Calculated properties

formula & system & functional & remark & vertical level above valence band of orthorhombic HfO2 (charge +2 to +1) [eV] & relaxation energy after the vertical transition (charge +2 to +1) [eV] & vertical level above valence band of orthorhombic HfO2 (charge +1 to +2) [eV] & relaxation energy after the vertical transition (charge +1 to +2) [eV] & mass-weighted displacement ΔQ between the charge states (+2/+1) [amu^½ Å] \\
\hline
an O vacancy near the interface of orthorhombic HfO2(100) on amorphous SiO2 & 0.7 Å into the orthorhombic HfO2 from interface 1, at a site bonded to 2 Hf & HSE06 & one site in one model; a lower state of another sort isn't counted; this method missed its lab check; includes rebonding & 5.88 & 1.45 & 2.87 & 1.56 & 5.7 \\